Calculated properties

HSE run on BaPdSn2Si in I4mm finished: calculated band gap = 0.00 eV
HSE run on Lu2Ta2O7 in Fd-3m finished: calculated band gap = 0.00 eV
HSE run on AlZr3N2 in P6_3/mmc finished: calculated band gap = 0.00 eV
r²SCAN+U run on K3FeIn2O6 in C2/m finished: calculated band gap = 2.59 eV
r²SCAN+U run on BaMn3(CO3)4 in R32 finished: calculated band gap = 4.19 eV
HSE run on FeNi6Pt in P4/mmm finished: calculated band gap = 0.00 eV
HSE run on rock-salt NaF in Fm-3m finished: calculated band gap = 8.64 eV [experimental value: band gap 11.6 eV (NaCl structure)]
HSE run on La2Si4CN6 in Pnma finished: calculated band gap = 3.37 eV
HSE run on YSb3Se6 in P2_1/m finished: calculated band gap = 1.02 eV
HSE run on CaPtN in P4_2/mmc finished: calculated band gap = 0.00 eV
HSE run on BaAu6In4 in P-6 finished: calculated band gap = 0.00 eV
HSE run on TlSr2YCu2O7 in Pmm2 finished: calculated band gap = 2.18 eV
HSE run on Ba4AsSe3 in Pm-3m finished: calculated band gap = 0.00 eV
r²SCAN run on Hf4C3S in P63/mmc finished: calculated band gap = 0.00 eV
r²SCAN+rVV10 run on La8GaBi5 in I-4 finished: calculated band gap = 0.00 eV
HSE run on Ba4HgI5 in Immm finished: calculated band gap = 0.51 eV
HSE run on CsInSe2 in C2/c finished: calculated band gap = 2.71 eV [experimental value: CsInSe2 (phase not stated): band gap 2.81 eV]
HSE run on Mo2OF8 in C2/m finished: calculated band gap = 1.65 eV
HSE run on C2H6N8O3Pb in P21/c finished: calculated band gap = 5.26 eV
r²SCAN run on Zr2Rh2Cu2InAl in P-4m2 finished: calculated band gap = 0.00 eV
HSE run on Ba2ScTaS6 in P21/c finished: calculated band gap = 1.58 eV
r²SCAN run on PdAgZn4 in Cmmm finished: calculated band gap = 0.00 eV
r²SCAN run on NaY(CN2)2 in Pbcn finished: calculated band gap = 4.23 eV
HSE run on CsGdZnSe3 in Cmcm finished: calculated band gap = 3.04 eV